WTa2SiC4 (space group P3m1), +0.75% biaxial strain in the (0001) plane by r2SCAN meta-GGA => unit cell dimension a 3.278 angstrom, c 11.17 angstrom, ρ 9.936 g cm⁻³, average nearest-neighbor distance 1.983 angstrom, minimum first-shell distance around Si 1.908 angstrom, first-shell Si bond distance (max.) 1.974 angstrom
delafossite AgScO2 (space group R-3m) by HSE06 hybrid DFT => average electron effective mass 0.60 m_0
Pt3Fe (space group I4/mmm) by HSE06 hybrid DFT => theoretical electronic band gap 0.0 eV
SrAg6Sn2 (space group P4/mmm) by SevenNet-l3i5 (machine-learned potential) (remark: doubtful: it relaxed to a cell whose proportions differ from the given one's by over 8%) => formation energy -0.2 eV per atom
Al4AgMn3 (space group Pmmm), on the lattice of Mn3CuAl4 by DFT (PBEsol) => average nearest-neighbor distance 2.483 angstrom, average Ag-site bond length (14 nearest neighbors) 2.733 angstrom
NbHf3C2Si2 (space group P3m1), +1.5% uniaxial strain along [1-100] by PET-OMat-S (machine-learned potential) => atomic volume 15 A^3/atom
CuCsC2 (space group P42/mmc) by evGW0@r2SCAN => theoretical electronic band gap 3.0 eV
xenon tetrafluoride (space group I4/m), at 4 GPa by HSE06+D3(BJ) => atomic volume 14 A^3/atom